Computed values

| Formula | Space group | System | Functional | Remark | Result |
|---|---|---|---|---|---|
| Pd$_{5}$Ag$_{2}$Cu$_{2}$Sn$_{3}$ | Imm2 | - | r²SCAN | - | density of states within about 0.4 eV of the Fermi level 0.362 states/eV per atom |
| Ca$_{4}$Cu$_{8}$SnGeAs$_{6}$ | I$\bar{4}$2m | - | r²SCAN | - | density of states within about 0.4 eV of the Fermi level 0.264 states/eV per atom |
| HfZrTi$_{6}$Mn$_{4}$ | I4/mmm | at 5 GPa | r²SCAN | doubtful: the average over energy may be far from the value at the Fermi level itself, and can even change the other way | density of states within about 0.4 eV of the Fermi level 1.083 states/eV per atom |
| Mn$_{7}$Pd$_{9}$ | I4/mmm | - | DFT-LDA | - | density of states within about 0.4 eV of the Fermi level 0.474 states/eV per atom; spin polarisation near the Fermi level 13.16 %; largest spin moment on one atom 3.749 μB |